- perovskite cell of 8 CaTiO3 units with 1 of its titanium atoms replaced by cerium, σ = 0, P1, pseudocubic axes sorted a ≤ b ≤ c: DFT (LDA) (remark: not checked against measurements; the cell is polar, so this may be a frozen ferroelectric's response; includes local shifts around the defects) ionic polarisation using formal charges 12.3 μC/cm²